Computed values

Compound & Space group & System & Method & Remark & Result \\
\hline
PtInGa & F-43m & (110) surface, 10.9 Å film & GGA-PBEsol & - & average distance from each atom to its closest neighbor 2.627 Å; geometric slab thickness excluding atomic radii 9.092 Å; shortest interatomic distance 2.544 Å \\
W2Si3Ge(010) surface & Amm2, No. 38 & 6.9 Å slab & GGA-PBE & - & average distance from each atom to its closest neighbor 2.543 Å; geometric slab thickness excluding atomic radii 5.200 Å; shortest interatomic distance 2.478 Å \\
GaSb & - & (11-20) film, about 8 Å thick, with As for the outermost Sb & LDA & - & average distance from each atom to its closest neighbor 2.460 Å; height difference Δz between the highest and lowest atoms 6.309 Å; distance from a substituted site to the nearest host atom in the film 2.394 Å \\
Ni3CuSn2 & P-6m2 & (11-20) surface, 6.5 Å film & GGA-PBE & - & average distance from each atom to its closest neighbor 2.563 Å; geometric slab thickness excluding atomic radii 5.398 Å; shortest interatomic distance 2.499 Å \\
Nb4CNS2(11-20) surface & P-3m1, No. 164 & 8.3 Å slab & GGA-PBE & - & average distance from each atom to its closest neighbor 2.237 Å; geometric slab thickness excluding atomic radii 7.033 Å; shortest interatomic distance 2.043 Å \\
C49 HfSi2(110) surface & Cmcm, No. 63 & 10.7 Å slab & GGA-PBE & - & average distance from each atom to its closest neighbor 2.528 Å; geometric slab thickness excluding atomic radii 9.458 Å; shortest interatomic distance 2.396 Å \\
HfZrO4 & I41/a, No. 88 & - & GGA-PBEsol & doubtful & average distance from each atom to its closest neighbor 2.064 Å; mean nearest-neighbour (NN) distance of hafnium for a coordination number of 4 2.084 Å; mean nearest-neighbour (NN) distance of zirconium for a coordination number of 4 2.060 Å \\
MoVTe4 & Pmma, No. 51 & nanosheet, 2-layer-thick film & rev-vdW-DF2 & - & average distance from each atom to its closest neighbor 2.688 Å; height difference Δz between the highest and lowest atoms 10.54 Å; avg. interlayer spacing 6.867 Å \\
MnP-type PdSi & Pnma & (010) surface, 5.2 Å film & GGA-PBEsol & - & average distance from each atom to its closest neighbor 2.389 Å; geometric slab thickness excluding atomic radii 3.169 Å; shortest interatomic distance 2.383 Å \\
half-Heusler TiPtGe(110) surface & - & 8.5 Å slab & GGA-PBE & - & average distance from each atom to its closest neighbor 2.529 Å; geometric slab thickness excluding atomic radii 6.609 Å; shortest interatomic distance 2.482 Å \\
Sn3SiGeC3 & P3m1, No. 156 & nanosheet, 2-layer-thick film & rev-vdW-DF2 & - & average distance from each atom to its closest neighbor 2.045 Å; height difference Δz between the highest and lowest atoms 26.38 Å; avg. interlayer spacing 14.86 Å \\
HfZr2CN2(010) surface & Imm2, No. 44 & 6.9 Å slab & GGA-PBEsol & - & average distance from each atom to its closest neighbor 2.224 Å; geometric slab thickness excluding atomic radii 4.664 Å; shortest interatomic distance 2.144 Å \\
ilmenite-type ZnSnO3 & R-3 & (0001) surface, 19.1 Å film & GGA-PBE & - & average distance from each atom to its closest neighbor 2.030 Å; geometric slab thickness excluding atomic radii 16.97 Å; shortest interatomic distance 1.913 Å \\
Nb2CN(001) surface & Pmmn, No. 59 & 12.5 Å slab & GGA-PBEsol & - & average distance from each atom to its closest neighbor 2.155 Å; geometric slab thickness excluding atomic radii 10.88 Å; shortest interatomic distance 2.064 Å \\
Al2AsSb(100) surface & P-4m2, No. 115 & 6.4 Å slab & GGA-PBE & - & average distance from each atom to its closest neighbor 2.563 Å; geometric slab thickness excluding atomic radii 4.921 Å; shortest interatomic distance 2.480 Å \\
beta-tin Si & I41/amd & (110) surface, 21.9 Å film & GGA-PBEsol & - & average distance from each atom to its closest neighbor 2.462 Å; geometric slab thickness excluding atomic radii 20.27 Å; shortest interatomic distance 2.425 Å \\